Calculated properties

Compound, System, Functional, Remark, Infrared intensity per cell for polarization perpendicular to the surface [km/mol]
α-cristobalite SiO2(101) with 4.9 single silanols per nm², "band of the bend of OH bonded to Si (mixed with the motion of the slab's own bonds; the lower in wavenumber of 2 such; one mode per cell) at the reacting site after the step O-HfCl3* + N2H4 → O-HfCl2(NHNH2)* + HCl (earlier: HfCl4 binds at O-H and loses Cl as HCl), 1.6 nm² cell", PBEsol, "not checked against measurements; another conformer than in r2SCAN+rVV10; the product may have lower forms; less sure, as it couples to atoms that were held", 89